DFT results

Task: estimate the vdW-DF2 result for monoclinic AuCl₃ in P2₁/c.
Answer: theoretical band gap 0.83 eV

In experiments on ZrSeS (P-3m1), the band gap is 1.46 eV (single crystal, n-type, approximate).
Task: estimate the PBEsol with its own U and V result for trigonal ZrSeS in P3m1 (on the r2SCAN+rVV10 structure).
Answer: theoretical band gap 1.21 eV